[HSE06] YScPdPt [Amm2]: mean density of states in a window of roughly ±0.2 eV centred on EF = 0.504 states/eV per atom, average Fermi velocity = 5.212 10⁵ m/s
[PBEsol] CaRhP [I41md]: mean density of states in a window of roughly ±0.2 eV centred on EF = 0.448 states/eV per atom, modulus of rigidity (Hill average) = 38.34 GPa, Young's modulus (Voigt–Reuss–Hill average) = 103.1 GPa, second-order elastic constant C11 = 152.8 GPa, second-order elastic constant C12 = 63.36 GPa, second-order elastic constant C13 = 95.37 GPa
[HSE06] Rh2PtCuAl4 [C222, no. 21]: ΔEf = -1.03 eV atom⁻¹
[vdW-DF3-opt1] MgZrCo [Cmcm], at 6 GPa: mean density of states in a window of roughly ±0.2 eV centred on EF = 0.675 states/eV per atom
[r2SCAN] TaNi3Al2 [P4/mmm, no. 123], on the lattice of TaIr3Al2: phonon-induced electrical resistivity parallel to the basal plane at 300 K = 25.76 μΩ-cm, ρc (phonon-limited, 300 K) = 31.66 μΩ-cm, EPC constant λ = 0.956, mean free path of electrons at 300 K = 4.027 nm
[HLE17] MgBi2 [I4122, no. 98]: direction-averaged hole mass mh (harmonic mean) = 0.174 m_e
[PBEsol] TaZr3Mo3Al [R3, no. 146] (remark: doubtful): electrical resistivity at 300 K = 129.5 μΩ-cm
[HSE06] FeB-type TiSi [Pnma], +1% biaxial strain in the (001) plane: mean density of states in a window of roughly ±0.2 eV centred on EF = 0.184 states/eV per atom
[PBEsol] BaHN [I4mm] (remark: doubtful): average electron effective mass = 0.43 m_e
[TASK] Cd4HgS4Te [Imm2, no. 44], -1% biaxial strain in the (001) plane: calculated E_gap = 1.30 eV
[SevenNet-0 (machine-learned potential)] BeGeN2 [I-42d, no. 122] (remark: without LO-TO splitting): highest Γ-point phonon frequency = 722 1/cm
[r²SCAN+D3(BJ)-ATM] Sr5MgO6 [C2/m], +3% biaxial strain in the (100) plane, other dimensions held (remark: without LO-TO splitting): highest Γ-point phonon frequency = 439 1/cm